Simulation summary

* rhombohedral Bi2ScLaO6 (space group R3), Bi-site Cd (site 2 of 2), 1/6 substitution: r2SCAN net spin magnetic moment per cell 1 μB, highest spin magnetic moment among all atomic sites 0.188 μB
* BaCu2O2 (space group I41/amd), Ni substituting for Cu, 1 in 12: PBEsol+SOC net spin magnetic moment per cell 0.993 μB, highest spin magnetic moment among all atomic sites 0.758 μB, max. abs. orbital moment on a single atom 0.194 μB
* tetragonal CuO (space group P4_2/mmc), Cu-site Ti, 1/16 substitution: r²SCAN+rVV10 (remark: doubtful: the cells may be in different spin or electronic states, so their differences needn't come from the stated change) net spin magnetic moment per cell 1.628 μB
* tetragonal NaBH4 (space group P4_2/nmc), B-site Zn, 1/8 substitution: HLE16 net spin magnetic moment per cell 0.999 μB, highest spin magnetic moment among all atomic sites 0.135 μB